Computed values

Q: What does r2SCAN meta-GGA give for LaRu₂GeSi (I4mm)?
A: The cell volume per atom is 18.3 A^3/atom.

Q: What does r2SCAN meta-GGA give for zinc-blende CdO?
A: The lattice thermal conductivity (κxx + κyy + κzz)/3 at 300 K is 16.63 W/(m K) and the isotopically pure lattice thermal conductivity κ_pure at 300 K, averaged over x, y and z is 17.27 W/(m K).